Simulation summary

Crystal  Space group  Functional  Remark  Result
InS₃  P1, No. 1  rSCAN  -  mh* (harmonic average over directions) 1.849 m_e
Li₂MgZnAs₂  P-4m2, No. 115  BEEF-vdW  -  mh* (harmonic average over directions) 0.195 m_e
POCl  P4/nmm, No. 129  rev-vdW-DF2  -  mh* (harmonic average over directions) 0.741 m_e
RbNa₂BN₂  I4/mmm, No. 139  rev-vdW-DF2  doubtful  mh* (harmonic average over directions) 2.276 m_e
YAgOTe  R-3m, No. 166  TASK  -  mh* (harmonic average over directions) 0.497 m_e
BaPbSSe  R3m  mTASK  doubtful  mh* (harmonic average over directions) 0.420 m_e
MgHgZn2Te4  Cm  BEEF-vdW  -  mh* (harmonic average over directions) 0.159 m_e
Cd3MgSe3Te  P3m1  DFT-PBEsol  -  mh* (harmonic average over directions) 0.302 m_e; isotropic shear modulus μ (Hill approximation) 13.87 GPa; E_VRH 37.91 GPa; C11 66.68 GPa; C12 39.66 GPa
Cs₂HfCl₄Br₂  I4/mmm, No. 139  DFT-r2SCAN  doubtful  mh* (harmonic average over directions) 1.595 m_e
La₂Al₂TeSe₃  Pm, No. 6  DFT-r2SCAN  -  mh* (harmonic average over directions) 0.326 m_e
Rb₂NaInICl₃  Pm, No. 6  DFT-r2SCAN  doubtful  mh* (harmonic average over directions) 2.662 m_e
NbVO₅  Ama2, No. 40  DFT-r2SCAN  doubtful  mh* (harmonic average over directions) 3.275 m_e
Cs₃RbAg₂P₂  Pm, No. 6  PBEsol+D3(BJ)  -  mh* (harmonic average over directions) 1.085 m_e
MgCd₃Se₂Te₂  Cmm2, No. 35  DFT-r2SCAN  -  mh* (harmonic average over directions) 0.302 m_e; isotropic shear modulus μ (Hill approximation) 14.74 GPa; E_VRH 39.87 GPa; ν_VRH 0.352; longitudinal wave velocity of the polycrystalline aggregate 3.553 km s⁻¹
CsYCdBr₆  P312, No. 149  DFT-HSE06  doubtful  mh* (harmonic average over directions) 5.024 m_e
HgZnSTe  I212121  DFT-r2SCAN  -  mh* (harmonic average over directions) 0.171 m_e
Li4CuPBrCl  Imm2  optPBE-vdW  -  mh* (harmonic average over directions) 0.969 m_e
CaBePH  P3m1, No. 156  HLE17  -  mh* (harmonic average over directions) 0.697 m_e
Cs₂La₂ZnCdSe₆  Amm2, No. 38  DFT-r2SCAN  -  mh* (harmonic average over directions) 0.724 m_e
BeCd₄Te₅  I-4, No. 82  mBEEF  -  mh* (harmonic average over directions) 0.253 m_e
Hg4Br3Cl3I2  Fmm2  rVV10  doubtful  mh* (harmonic average over directions) 0.577 m_e
Li₃H₃P₂  Pm, No. 6  N12  -  mh* (harmonic average over directions) 0.696 m_e
MgHgS2  Pmn21  LDA+SOC  doubtful  mh* (harmonic average over directions) 0.602 m_e
Mg₂SnGeS₆  R3, No. 146  DFT-r2SCAN  -  mh* (harmonic average over directions) 0.770 m_e